Calculated properties

When the (001) surface of Hf2BN [Cmcm] (9.5 Å thick film) is calculated with hybrid DFT (HSE06), the work function φ is 3.57 eV.

We ran hybrid DFT (HSE06) on the (100) surface of SrIn5 [Cmmm] (7.0 Å film) and found that its work function φ is 3.52 eV.